{"formula": "MnN2Cl2", "sg": "C2/m", "xc": "r2SCAN+rVV10", "θCW [K]": -20}
{"formula": "orthorhombic SrMg4Ni", "sg": "No. 51", "xc": "r2SCAN meta-GGA", "3d-projected electron count per Ni site in the occupied bands": 9.2, "band center ε_3d − EF of occupied Ni states [eV]": -1.43}